## PtTiF7 (P-1)
r2SCAN+rVV10 results
mass density: 5.01 g/cm^3
signed distance to the hull of all other phases (positive above): 36 meV atom⁻¹
energy of cohesion: 4.52 eV/atom

## In12P10S3 (R3, no. 146)
r2SCAN+rVV10 results
heat of formation: -0.41 eV/atom

## In3AsS6 (Cm, no. 8)
r2SCAN+rVV10 results
net magnetization: 0.00 μ_B/atom

## Ti3SiC2 MAX phase, (20-21) facet
r2SCAN results
γ_surf: 2.22 J/m^2

## Ba2Sr(BO3)2 (C2/m, no. 12), (11-2) facet
r2SCAN results
γ_surf: 0.45 J/m^2

## Ti2VGa (Cmcm)
PBEsol results
net magnetization: 0.00 μ_B/atom

## Zr5B4 (Pmmm, no. 47)
r2SCAN results
mean atomic volume: 14.6 Å³ per atom

## LiAl2Cr3O6(CO3)2 (R-3, no. 148)
r2SCAN results
remark: the magnetic order is undecided
max. atomic moment: 2.28 μ_B
μ0M: 0.19 T
lowest energy among non-FM spin configurations, referenced to FM: -176.3 meV per magnetic atom